BaFGaSi [P4/nmm] was studied in PET-MAD-S 1.6 (machine-learned potential), where its G_Hill equals 22.89 GPa, its Hill-averaged Young's modulus equals 59.85 GPa, its C11 equals 84.84 GPa, its C12 equals 45.22 GPa, its C13 equals 39.85 GPa and its C33 equals 58.53 GPa.
Within PET-OMAD-S (machine-learned potential), Al2Ga2In3N7 [I-4m2] is found to have a G_Hill of 73.22 GPa, a Hill-averaged Young's modulus of 190.8 GPa, a C11 of 283.3 GPa, a C12 of 67.67 GPa, a C13 of 134.5 GPa and a C33 of 214.3 GPa.